Within PBEsol, the MoW5V6(001) surface [No. 71] (19.3 Å film) is found to have an electronic density of states near the Fermi level (within about 0.2 eV) of 0.841 states/eV per atom. Within r2SCAN+rVV10, the (110) surface of MgTiAuAg [F-43m] (6.8 Å film) is found to have an electronic density of states near the Fermi level (within about 0.2 eV) of 0.956 states/eV per atom. Within r2SCAN, NiPtFe2 [No. 166] is found to have an electronic density of states near the Fermi level (within about 0.2 eV) of 0.956 states/eV per atom, an avg. Fermi velocity vF of 3.410 10⁵ m/s, a spin polarization near EF of -69.10 % and a largest on-site spin moment of 3.111 Bohr magnetons. Within r2SCAN+SOC, Bi2AgPt [No. 164] is found to have an electronic density of states near the Fermi level (within about 0.2 eV) of 0.399 states/eV per atom and an avg. Fermi velocity vF of 6.108 10⁵ m/s. the Zr2BTe(11-20) surface [No. 194] (5.4 Å film) was studied in PBEsol, where its electronic density of states near the Fermi level (within about 0.2 eV) equals 0.781 states/eV per atom. Within optB88-vdW, the AlRu4Ta3(11-20) surface [No. 166] (10.9 Å film) is found to have an electronic density of states near the Fermi level (within about 0.2 eV) of 0.558 states/eV per atom. the ZnTi8Sb2(110) surface [No. 12] (7.8 Å film) was studied in r2SCAN, where its electronic density of states near the Fermi level (within about 0.2 eV) equals 1.243 states/eV per atom. Within r2SCAN+rVV10, the La5PSe4(001) surface [No. 139] (15.0 Å film) is found to have an electronic density of states near the Fermi level (within about 0.2 eV) of 0.481 states/eV per atom. The (010) surface of In2Au2Sn [P21/m] (4.7 Å film) was studied in r2SCAN, where its electronic density of states near the Fermi level (within about 0.2 eV) equals 0.638 states/eV per atom. the VNb2Ta3C6(010) surface [No. 12] (9.3 Å film) was studied in r2SCAN+SOC, where its electronic density of states near the Fermi level (within about 0.2 eV) equals 0.377 states/eV per atom. Within r2SCAN+rVV10, the (110) surface of Ru2CoNi2Al5 [P4mm] (8.3 Å film) is found to have an electronic density of states near the Fermi level (within about 0.2 eV) of 0.492 states/eV per atom. the Cu2Ni5Ti(100) surface [No. 139] (7.2 Å film) was studied in r2SCAN+rVV10, where its electronic density of states near the Fermi level (within about 0.2 eV) equals 0.730 states/eV per atom. The (11-20) surface of Ta3NbC2N2 [P-6m2] (6.0 Å film) was studied in HSE06, where its electronic density of states near the Fermi level (within about 0.2 eV) equals 0.439 states/eV per atom. the Ag2RhMg6(10-10) surface [No. 164] (8.0 Å film) was studied in r2SCAN (remark: doubtful), where its electronic density of states near the Fermi level (within about 0.2 eV) equals 0.456 states/eV per atom. NbTi2Si6 [No. 21] was studied in r2SCAN, where its electronic density of states near the Fermi level (within about 0.2 eV) equals 0.287 states/eV per atom. the Al2CuRu3(10-10) surface [No. 164] (3.6 Å film) was studied in BEEF-vdW, where its electronic density of states near the Fermi level (within about 0.2 eV) equals 1.341 states/eV per atom. Cr4Mo3 [No. 139] was studied in PBEsol, where its electronic density of states near the Fermi level (within about 0.2 eV) equals 0.755 states/eV per atom, its G_Hill equals 110.9 GPa, its Young's modulus E in the Hill approximation equals 293.0 GPa, its elastic modulus C11 equals 475.9 GPa, its elastic modulus C12 equals 152.4 GPa and its elastic modulus C13 equals 181.3 GPa. the ordered Hf0.25Zr0.5Ti0.25N(110) surface [No. 99] (6.7 Å film) was studied in r2SCAN+SOC (remark: doubtful), where its electronic density of states near the Fermi level (within about 0.2 eV) equals 0.375 states/eV per atom. the Al4CuPdY2(010) surface [No. 38] (4.2 Å film) was studied in PBEsol, where its electronic density of states near the Fermi level (within about 0.2 eV) equals 0.762 states/eV per atom. A (110) slab of cerium dicarbide (about 10 Å thick, with Ca for the outermost Ce) was studied in r2SCAN, where its electronic density of states near the Fermi level (within about 0.2 eV) equals 0.414 states/eV per atom, its spin polarization near EF equals 58.01 % and its largest on-site spin moment equals 0.760 Bohr magnetons. Within r2SCAN+rVV10, the (11-20) surface of YCu3P2 [P-3m1] (5.9 Å film) is found to have an electronic density of states near the Fermi level (within about 0.2 eV) of 0.229 states/eV per atom. Within r2SCAN+rVV10, the AlPdIrZr(110) surface [No. 216] (6.7 Å film) is found to have an electronic density of states near the Fermi level (within about 0.2 eV) of 0.537 states/eV per atom. Al3V2 [No. 83] was studied in PBEsol, where its electronic density of states near the Fermi level (within about 0.2 eV) equals 0.709 states/eV per atom, its G_Hill equals 79.45 GPa, its Young's modulus E in the Hill approximation equals 200.7 GPa, its elastic modulus C11 equals 233.9 GPa, its elastic modulus C12 equals 78.80 GPa and its elastic modulus C13 equals 113.9 GPa. Ni2YLa2B2N3 [No. 139] was studied in PBEsol, where its electronic density of states near the Fermi level (within about 0.2 eV) equals 0.423 states/eV per atom, its G_Hill equals 77.46 GPa, its Young's modulus E in the Hill approximation equals 201.4 GPa, its elastic modulus C11 equals 252.3 GPa, its elastic modulus C12 equals 110.6 GPa and its elastic modulus C13 equals 136.8 GPa.